Simulation summary

DFT (r2SCAN) predicts that Ta2GaC [R-3m] has a N(E) within ~0.2 eV of E_F of 0.453 states/eV per atom, a mean Fermi velocity ⟨v_F⟩ of 5.187 10⁵ m/s, a polarization-averaged intraband plasma energy of 5.342 eV, an in-plane Drude plasma frequency of 5.437 eV, a c-axis unscreened plasma energy of 5.147 eV and a direction-averaged ρλ of 11.01 10⁻¹⁶ Ω m².